According to r²SCAN+U shifted to the HSE06 gap, LiVSi2O6 pyroxene has a direct absorption onset at α = 1 μm⁻¹ of 3.56 eV, a computed absorption onset relative to the band gap of 0.13 eV, a direct absorption onset at α = 10 μm⁻¹ of 5.64 eV, a direct-transition absorption coefficient α(589 nm) of 0.00 per μm and an ideal solar cell efficiency for a 0.5 μm thick absorber with direct absorption only of 0.5 %.
At the r²SCAN shifted to the HSE06 gap level, SrAcScO4 (space group I4mm) shows a direct absorption onset at α = 1 μm⁻¹ of 5.52 eV, a computed absorption onset relative to the band gap of 0.62 eV, a direct absorption onset at α = 10 μm⁻¹ of 6.17 eV, a direct-transition absorption coefficient α(589 nm) of 0.00 per μm and an ideal solar cell efficiency for a 0.5 μm thick absorber with direct absorption only of 0.0 %.
At the r²SCAN+rVV10 shifted to the HSE06 gap level, C14H11N2NdO11 (space group P-1) (remark: 4f levels left out) shows a direct absorption onset at α = 1 μm⁻¹ of 3.83 eV, a computed absorption onset relative to the band gap of 0.02 eV, a direct absorption onset at α = 10 μm⁻¹ of 3.89 eV, a direct-transition absorption coefficient α(589 nm) of 0.00 per μm and an ideal solar cell efficiency for a 0.5 μm thick absorber with direct absorption only of 0.2 %.
At the r²SCAN shifted to the HSE06 gap with spin–orbit coupling level, Cs2PbF4 (space group I4/mmm) shows a direct absorption onset at α = 1 μm⁻¹ of 3.74 eV, a computed absorption onset relative to the band gap of 0.00 eV, a direct absorption onset at α = 10 μm⁻¹ of 5.00 eV, a direct-transition absorption coefficient α(589 nm) of 0.00 per μm and an ideal solar cell efficiency for a 0.5 μm thick absorber with direct absorption only of 0.4 %.
At the r²SCAN+U shifted to the HSE06 gap level, CuNi2(PO4)2 (space group P2_1/c) shows a direct absorption onset at α = 1 μm⁻¹ of 4.07 eV, a computed absorption onset relative to the band gap of 0.16 eV, a direct absorption onset at α = 10 μm⁻¹ of 4.44 eV, a direct-transition absorption coefficient α(589 nm) of 0.00 per μm and an ideal solar cell efficiency for a 0.5 μm thick absorber with direct absorption only of 0.0 %.
According to r²SCAN+U shifted to the HSE06 gap, grattarolaite (Fe3O3(PO4)) has a direct absorption onset at α = 1 μm⁻¹ of 3.95 eV, a computed absorption onset relative to the band gap of 0.11 eV, a direct absorption onset at α = 10 μm⁻¹ of 4.27 eV, a direct-transition absorption coefficient α(589 nm) of 0.00 per μm and an ideal solar cell efficiency for a 0.5 μm thick absorber with direct absorption only of 0.1 %.
According to r²SCAN shifted to the HSE06 gap, Ba2SrNpO6 (space group P2_1/c) has a direct absorption onset at α = 1 μm⁻¹ of 5.26 eV, a computed absorption onset relative to the band gap of 0.89 eV, a direct absorption onset at α = 10 μm⁻¹ of 5.40 eV, a direct-transition absorption coefficient α(589 nm) of 0.00 per μm and an ideal solar cell efficiency for a 0.5 μm thick absorber with direct absorption only of 0.0 %.
According to r²SCAN shifted to the HSE06 gap, BaTa2F12 (space group P1) has a direct absorption onset at α = 1 μm⁻¹ of 8.04 eV, a computed absorption onset relative to the band gap of 0.08 eV, a direct absorption onset at α = 10 μm⁻¹ of 8.49 eV, a direct-transition absorption coefficient α(589 nm) of 0.00 per μm and an ideal solar cell efficiency for a 0.5 μm thick absorber with direct absorption only of 0.0 %.
At the r²SCAN shifted to the HSE06 gap level, NH4Sb4F13 (space group I-4) shows a direct absorption onset at α = 1 μm⁻¹ of 6.31 eV, a computed absorption onset relative to the band gap of 0.24 eV, a direct absorption onset at α = 10 μm⁻¹ of 6.56 eV, a direct-transition absorption coefficient α(589 nm) of 0.00 per μm and an ideal solar cell efficiency for a 0.5 μm thick absorber with direct absorption only of 0.0 %.
According to r²SCAN+rVV10 shifted to the HSE06 gap, KTcCl3 (space group C2/c) has a direct absorption onset at α = 1 μm⁻¹ of 3.35 eV, a computed absorption onset relative to the band gap of 0.07 eV, a direct absorption onset at α = 10 μm⁻¹ of 3.64 eV, a direct-transition absorption coefficient α(589 nm) of 0.00 per μm and an ideal solar cell efficiency for a 0.5 μm thick absorber with direct absorption only of 2.0 %.
At the r²SCAN+rVV10 shifted to the HSE06 gap level, Tl3PaBr7 (space group Cm) shows a direct absorption onset at α = 1 μm⁻¹ of 4.29 eV, a computed absorption onset relative to the band gap of 1.19 eV, a direct absorption onset at α = 10 μm⁻¹ of 5.29 eV, a direct-transition absorption coefficient α(589 nm) of 0.00 per μm and an ideal solar cell efficiency for a 0.5 μm thick absorber with direct absorption only of 0.7 %.
At the r²SCAN shifted to the HSE06 gap level, barium azide (space group P2_1/m) shows a direct absorption onset at α = 1 μm⁻¹ of 5.41 eV, a computed absorption onset relative to the band gap of 0.32 eV, a direct absorption onset at α = 10 μm⁻¹ of 5.60 eV, a direct-transition absorption coefficient α(589 nm) of 0.00 per μm and an ideal solar cell efficiency for a 0.5 μm thick absorber with direct absorption only of 0.0 %.
At the r²SCAN+rVV10 shifted to the HSE06 gap level, Na8OBr3Cl3 (space group R-3m) shows a direct absorption onset at α = 1 μm⁻¹ of 4.04 eV, a computed absorption onset relative to the band gap of 0.26 eV, a direct absorption onset at α = 10 μm⁻¹ of 5.81 eV, a direct-transition absorption coefficient α(589 nm) of 0.00 per μm and an ideal solar cell efficiency for a 0.5 μm thick absorber with direct absorption only of 0.1 %.
At the r²SCAN shifted to the HSE06 gap level, Ba4OF6 (space group P6_3mc) shows a direct absorption onset at α = 1 μm⁻¹ of 5.40 eV, a computed absorption onset relative to the band gap of 0.13 eV, a direct absorption onset at α = 10 μm⁻¹ of 6.33 eV, a direct-transition absorption coefficient α(589 nm) of 0.00 per μm and an ideal solar cell efficiency for a 0.5 μm thick absorber with direct absorption only of 0.0 %.
At the r²SCAN shifted to the HSE06 gap level, KDy(SeO4)2 (space group P-3) (remark: 4f levels left out) shows a direct absorption onset at α = 1 μm⁻¹ of 6.60 eV, a computed absorption onset relative to the band gap of 0.55 eV, a direct absorption onset at α = 10 μm⁻¹ of 7.09 eV, a direct-transition absorption coefficient α(589 nm) of 0.00 per μm and an ideal solar cell efficiency for a 0.5 μm thick absorber with direct absorption only of 0.0 %.
At the r²SCAN+rVV10 shifted to the HSE06 gap level, C16H14O4S (space group P-1) shows a direct absorption onset at α = 1 μm⁻¹ of 3.97 eV, a computed absorption onset relative to the band gap of 0.04 eV, a direct absorption onset at α = 10 μm⁻¹ of 4.32 eV, a direct-transition absorption coefficient α(589 nm) of 0.00 per μm and an ideal solar cell efficiency for a 0.5 μm thick absorber with direct absorption only of 0.0 %.